Calculated properties

compound	symmetry	system	functional	harmonic mean of the directional hole effective masses [mₑ]
BeCdSSe	P3m1	-2.25% biaxial strain in the (0001) plane, other dimensions held	revPBE	0.384